Task: estimate the r2SCAN meta-GGA result for a (012)-oriented Li₂Ba₂AsP surface [#59].
Answer: surface energy 0.61 J/m2

Q: What does r2SCAN meta-GGA give for Nb₂Mo₄PdHg₅C₄ [#164]?
A: The density is 11.85 g/cm³, the cohesive energy is 4.65 eV/atom and the states at Fermi level is 0.46 per eV per atom.

Q: What does HSE06, as a correction to r2SCAN+rVV10 give for a (0001)-oriented Cs₃NaW₂S₈ surface [#164] (against: water)?
A: The ionisation energy by HSE06 is 6.05 eV and the electron affinity by HSE06 is 3.15 eV.

Task: estimate the r2SCAN meta-GGA result for the (01-18) surface of CaHf2N2 [R-3m].
Answer: surface energy 1.48 J/m2